DFT-HSE06 predicts that As2B6PSb3 (P31m) (remark: doubtful: it includes the strain energy of another functional's geometry) has an enthalpy of mixing ΔH_mix from the P3m1 end members B2PSb and B2AsSb of -4.676 meV per atom.